First-principles data

Hf2NbAl in Cmcm by PET-OMAD-S (machine-learned potential) => E<sub>form</sub> -0.2 eV per atom
Cs2K2CdP2 in R-3m by DFT (LDA) => E<sub>form</sub> -0.4 eV per atom
As<sub>2</sub>LaMgNi<sub>2</sub> in P-3m1 by DFT-PBEsol => E<sub>form</sub> -0.8 eV per atom
Al<sub>4</sub>Nb<sub>3</sub>Ni<sub>16</sub>Ta in P-43m by DFT-HSE06 => E<sub>form</sub> -0.2 eV per atom
Pd8In in I4/mmm by DFT-HSE06 (remark: doubtful: it includes the strain energy of another functional's geometry) => E<sub>form</sub> -0.3 eV per atom
YCo2Si2 in I4/mmm by DFT-PBEsol => E<sub>form</sub> -0.9 eV per atom
Nb<sub>2</sub>Pt<sub>3</sub>S<sub>2</sub>Se<sub>8</sub> in C2/m by r2SCAN+D3(BJ) => E<sub>form</sub> -0.6 eV per atom
LaPd<sub>2</sub>Zr in P4/mmm by r2SCAN-L (remark: doubtful: it includes the strain energy of another functional's geometry) => E<sub>form</sub> -0.6 eV per atom
Cu<sub>2</sub>SnSr in R-3m by DFT-r2SCAN => E<sub>form</sub> -0.3 eV per atom
N<sub>8</sub>Sc<sub>5</sub>Ti<sub>3</sub> in R-3m by DFT-PBEsol => E<sub>form</sub> -2.0 eV per atom
MgYZn in P-62m by DFT-HSE06 (remark: doubtful: it includes the strain energy of another functional's geometry) => E<sub>form</sub> -0.3 eV per atom
HKO in P2<sub>1</sub>/c by DFT (LDA) (remark: doubtful: it includes the strain energy of another functional's geometry) => E<sub>form</sub> -1.6 eV per atom [experimental value: HKO (P21/m): formation enthalpy = -424.8 kJ/mol (298 K)]